{"formula": "α-germanium monotelluride", "case": "manganese interstitial", "xc": "HSE", "nearest-neighbour distance dNN of Mn (neighbour: Te), charge +2 [angstrom]": 2.70, "nearest-neighbour distance dNN of Mn (neighbour: Te), charge +1 [angstrom]": 2.72}